{"formula": "CaPbO3", "sg": "I4/mcm, #140", "xc": "HSE06@PBE", "computed VBM–CBM gap [eV]": 0.96}
{"formula": "Sn4Ge3", "sg": "C2/m, #12", "case": "-2.4% biaxial strain in the (010) plane", "xc": "PBE", "computed VBM–CBM gap [eV]": 0.00}
{"formula": "FeCo3", "sg": "Pmm2, #25", "xc": "PBE", "computed VBM–CBM gap [eV]": 0.00}
{"formula": "WTiS4", "sg": "Imma, #74", "case": "at 20 GPa", "xc": "AM05", "computed VBM–CBM gap [eV]": 0.00}